Computed values

PbO2 (lead dioxide) in Pnma, orthorhombic, Nb_{Pb}, 1 out of 8 by TM → mean density of states in a window of roughly ±0.4 eV centred on E_F 0.086 states/eV per atom
Ti4TaGe3 in C2/c, monoclinic, As_{Ge} (next to 2 Ge and 8 Ti), 1 out of 12 by SG4 → mean density of states in a window of roughly ±0.4 eV centred on E_F 0.853 states/eV per atom
Ru3CoAgAl5 in Cm, monoclinic, neutral Va_{Ru} (next to 1 Ag, 7 Al, 2 Co and 4 Ru), 30 atoms/cell by r²SCAN → mean density of states in a window of roughly ±0.4 eV centred on E_F 0.405 states/eV per atom, spin polarisation near the Fermi level -20.17 %, net spin magnetisation per cell 7.595 μB, maximum local spin moment 2.226 μB
FeMnAl2 in P4/mmm, tetragonal, Ni_{Fe}, 1 out of 8 by r²SCAN (remark: doubtful: the cells may be in different spin or electronic states, so their differences needn't come from the stated change) → mean density of states in a window of roughly ±0.4 eV centred on E_F 0.513 states/eV per atom, spin polarisation near the Fermi level -37.25 %, net spin magnetisation per cell 23.53 μB, maximum local spin moment 3.229 μB
TaNbCAs in P-3m1, trigonal by r²SCAN+SOC → mean density of states in a window of roughly ±0.4 eV centred on E_F 0.319 states/eV per atom
1T-niobium disulfide, Sb_{Nb}, 1 out of 9 by GGA-PBEsol → mean density of states in a window of roughly ±0.4 eV centred on E_F 0.452 states/eV per atom
TaNb2Si6 in C222, orthorhombic, In_{Si} (next to 2 Nb, 9 Si and 3 Ta), 1 out of 24 by GGA-PBEsol → mean density of states in a window of roughly ±0.4 eV centred on E_F 0.319 states/eV per atom
Na19Li12Mg in Fm-3m, cubic by GGA-PBEsol → mean density of states in a window of roughly ±0.4 eV centred on E_F 0.501 states/eV per atom
Ni6In2SnSb in P2, monoclinic, Pb_{In} (site 2 of 2), 1 out of 6 by OFR2 → mean density of states in a window of roughly ±0.4 eV centred on E_F 0.607 states/eV per atom
Sc5Si2Te in Fmmm, orthorhombic, Se_{Te}, 1 out of 4 by HSE06 → mean density of states in a window of roughly ±0.4 eV centred on E_F 0.888 states/eV per atom
La2PtCuGe4 in C2, monoclinic, Zr_{La} (next to 4 Cu, 10 Ge and 1 Pt), 1 out of 8 by SOGGA → mean density of states in a window of roughly ±0.4 eV centred on E_F 0.356 states/eV per atom
TiSTe in P2/m, monoclinic by revTPSS → mean density of states in a window of roughly ±0.4 eV centred on E_F 0.401 states/eV per atom
Sr2PdGa3 in P-6m2, hexagonal, neutral Pd_{i}, 24 atoms/cell by MGGAC → mean density of states in a window of roughly ±0.4 eV centred on E_F 0.522 states/eV per atom
Ag14GaGe in Amm2, orthorhombic by LDA → mean density of states in a window of roughly ±0.4 eV centred on E_F 0.285 states/eV per atom
Sc3GeN in Cmcm, orthorhombic, Bi_{Sc} (14-fold site), 1 out of 18 by LDA → mean density of states in a window of roughly ±0.4 eV centred on E_F 0.688 states/eV per atom
La2CuAl3 in P6_3/mmc, hexagonal by HSE06 → mean density of states in a window of roughly ±0.4 eV centred on E_F 0.436 states/eV per atom